First-principles data

sinoite (disilicon dinitride oxide), substitutional carbon on the nitrogen site ($\mathrm{C_{N}}$), total magnetic moment 0 μB for q = +1 and 1 μB for q = 0 by HISS (remark: such values missed their lab check) → PL FWHM (0 K, electron capture, initial charge +1) 0.65 eV
P_Si + H near the 4H-SiC/SiO$_2$ interface (polar faces), depth 5.8 Å in the 4H-SiC, SiO$_2$ on Si-face (0001), interface 1 by r²SCAN (remark: one site in one model; a metastable level in HSE06; the passivant doesn't stay bonded at the defect; the same calculation in HSE06 missed its lab check) → (+2/+1) charge transition level above the VBM of 4H-SiC 1.58 eV, (+1/0) charge transition level above the VBM of 4H-SiC 0.42 eV
fluorinated m-HfO$_2$(-111) at a coverage of 18.3 F atoms nm⁻², surface Hf atom (bonded to 4 F and O, and to 2 N of the adsorbate; 0.1 Å below the adsorbate-free surface's top heavy atom) beside intact adsorbed SiH(NMe2)3, surface concentration Γ = 0.76 nm⁻² by r2SCAN ΔSCF on r2SCAN+rVV10 geometries (remark: its lab check passed, but had no case like this; the surface is metastable, as it has a lower form; its calibration, in a metal, may not carry over; a bond of the surface opens; less sure for a transition metal in a compound) → Hf 4f7/2 BE (vs. E$_{vac}$ of the adsorbate-free surface, one-point calibration to experiment) 24.88 eV
In$_2$O$_3$ in the amorphous state, H atom (of a hydroxyl; nearest O at 1.015 and 1.61 Å; its O has In at 2.14 Å (which has 5 O), In at 2.27 Å (6 O), In at 2.42 Å (6 O)) at interstitial H (charge +1; as a hydroxyl; nearest metals In at 2.5 Å, In at 2.6 Å, In at 2.7 Å, In at 2.8 Å and In at 2.9 Å) by LAK on r2SCAN geometries (remark: such values missed their lab check, which had only other elements; a learned potential made the glass) → electric quadrupole coupling constant C_Q of the ²H nucleus 0.156 MHz, EFG asymmetry parameter η 0.08
transition state of the gas-phase ligand exchange Pt(acac)2 + Al(CH3)2Cl → Pt(acac)Cl + Al(acac)(CH3)2, singlet path, step 2 of 2; acac: acetylacetonate by ωB97X-D3(BJ) → imag. freq. (abs. value) 42 cm-1, Hirshfeld group charge Q of the atoms originating from the first reactant 0.19 e
amorphous 2:1:3 indium-gallium-zinc oxide, O atom (bonded to 1 In and 3 Zn at 1.90 to 2.06 Å), melt-quench model no. 3, without defects by r²SCAN (remark: such values missed their lab check; a learned potential made the glass) → ¹⁷O quadrupole coupling C_Q (eQV_zz/h) 1.71 MHz, EFG asymmetry parameter η 0.79
rocksalt-structured GaN with 8.33% of its cation sites taken by Mg and 8.33% by Ge, zero external stress, random alloy modelled by one Ga$_{40}$Mg$_4$Ge$_4$N$_{48}$ SQS by LDA (remark: not checked against measurements) → lattice constant a 4.188 Å
reaction Ru(dmbd)(CO)3* → Ru(CH3C(CH)C(CH2)CH3)(CO)3* + H* on Ru(10-15), dmbd: 2,3-dimethylbutadiene by r2SCAN+rVV10//rev-vdW-DF2 (remark: this method puts whole depositions too far uphill) → reaction energy at infinite separation of the adsorbed species -0.71 eV